First-principles data

According to r²SCAN, Hf at the Mo(110)/TiN(111) coincidence interface with Ti-terminated TiN (ground-state solute site, one solute per 0.98 nm² of interface, lattice-matched at 14:13 surface cells with a 0.8° twist, TiN strained by 0.2% and -2.7%) (remark: an idealized interface, with no sites tried inside the TiN) has a solute-to-nearest-Mo distance for the Hf solute of 2.72 Å, an atoms-in-molecules (AIM) charge of the Hf solute atom of 1.17 e, a Hirshfeld spin moment of the Hf solute of 0.00 Bohr magnetons and a volume of the Voronoi polyhedron around the Hf solute of 16.3 Å³.